First-principles data

[DFT-PBEsol] Pb2Ge7Si3 (P3m1): N(E) within ~0.4 eV of EF = 0.188 states/eV per atom
[GAM] La-Ag-Hg-Ga compound LaAgHgGa2 (F222): N(E) within ~0.4 eV of EF = 0.607 states/eV per atom
[DFT-PBEsol] lanthanum cobalt silicide (LaCo2Si2) (Fmmm): N(E) within ~0.4 eV of EF = 0.782 states/eV per atom, highest Γ-point phonon frequency of the simulation cell = 387.4 cm-1
[BEEF-vdW] Ga5AlN4As2 (P3m1), cell parameters taken from Ga5AlN4P2: N(E) within ~0.4 eV of EF = 0.107 states/eV per atom
[hybrid DFT (HSE06)] lutetium scandium indium sulfide (LuScIn4S8) (C2/m), biaxial ε∥ = -1%, (010) plane: N(E) within ~0.4 eV of EF = 0.336 states/eV per atom, E_strain = 1.026 meV atom⁻¹, average in-plane stress (σxx + σyy)/2 (tensile > 0) = -0.745 GPa
[r²SCAN+SOC] Hf4ZrS9Te (P3m1): N(E) within ~0.4 eV of EF = 0.172 states/eV per atom
[rev-vdW-DF2] Ta-Pd compound Ta5Pd (Cmmm): N(E) within ~0.4 eV of EF = 0.912 states/eV per atom
[rMS-RPBEl] iridium indium oxide (IrInO4) (P21/c): N(E) within ~0.4 eV of EF = 0.512 states/eV per atom
[PBEsol+U] nickel lead oxide (Ni2PbO4) (Fd-3m): N(E) within ~0.4 eV of EF = 0.180 states/eV per atom, DOS spin polarization near EF = 96.57 %, maximum site-projected spin moment = 1.729 μB
[r²SCAN+D3(BJ)+SOC] scandium hafnium zirconium phosphide (Sc3HfZr2P6) (C2/m): N(E) within ~0.4 eV of EF = 0.348 states/eV per atom
[WC] Pt4NiPd3Si4 (I-42m): N(E) within ~0.4 eV of EF = 0.187 states/eV per atom
[DFT (LDA)] Be3Cu5S6Se2 (P3m1): N(E) within ~0.4 eV of EF = 0.457 states/eV per atom
[DFT-PBEsol] yttrium hafnium phosphide (Y2HfP3) (I4/mmm) (remark: doubtful: it relaxed to a cell whose proportions differ from the given one's by over 8%): N(E) within ~0.4 eV of EF = 0.254 states/eV per atom, highest Γ-point phonon frequency of the simulation cell = 341.6 cm-1
[hybrid DFT (HSE06)] Ca2O2BrCl2 (C2/m): N(E) within ~0.4 eV of EF = 0.324 states/eV per atom, highest Γ-point phonon frequency of the simulation cell = 1135 cm-1
[MS-PBEl] NbV3Ni8 (Immm): N(E) within ~0.4 eV of EF = 0.626 states/eV per atom
[DFT-PBEsol] Ti-Rh-Mn compound Ti3RhMn2 (P4/mmm): N(E) within ~0.4 eV of EF = 0.732 states/eV per atom, DOS spin polarization near EF = -14.11 %, highest Γ-point phonon frequency of the simulation cell = 337.8 cm-1, maximum site-projected spin moment = 0.258 μB
[vdW-DF-cx] GaAl5N5P (P3m1), biaxial ε∥ = +3%, (0001) plane: N(E) within ~0.4 eV of EF = 0.045 states/eV per atom
[hybrid DFT (HSE06)] copper antimonide (CuSb2) (Pnnm): N(E) within ~0.4 eV of EF = 0.407 states/eV per atom
[DFT-PBEsol] Hf-Sc-Cu-Al compound Hf2ScCu3Al6 (C2/m): N(E) within ~0.4 eV of EF = 0.406 states/eV per atom, G_Hill = 77.27 GPa, Hill-averaged Young's modulus = 189.4 GPa, highest Γ-point phonon frequency of the simulation cell = 388.3 cm-1, enthalpy of mixing ΔH_mix from the P4/mmm end members HfCuAl2 and ScCuAl2 = -3.063 meV atom⁻¹, Poisson's ratio (Voigt–Reuss–Hill average) = 0.226
[OFR2] In2Al2N3As (Pm): N(E) within ~0.4 eV of EF = 0.110 states/eV per atom
[DFT-PBEsol] rhodium palladium nickel germanide (RhPdNi2Ge2) (P4mm): N(E) within ~0.4 eV of EF = 0.431 states/eV per atom
[revTPSS] rock-salt YS (Fm-3m): N(E) within ~0.4 eV of EF = 0.428 states/eV per atom
[DFT-PBEsol] V-Cr compound V3Cr (Fm-3m): N(E) within ~0.4 eV of EF = 1.362 states/eV per atom, highest Γ-point phonon frequency of the simulation cell = 301.0 cm-1, mixing energy relative to V and Cr in the Im-3m structure = -35.15 meV atom⁻¹
[hybrid DFT (HSE06)] Co-Ni-Pt-Cu compound Co2NiPt2Cu (I4/mmm): N(E) within ~0.4 eV of EF = 0.335 states/eV per atom, DOS spin polarization near EF = -41.74 %, maximum site-projected spin moment = 2.421 μB, enthalpy of mixing ΔH_mix from the P4/mmm end members Co2Pt3Cu and Co2Ni3Cu = -50.48 meV atom⁻¹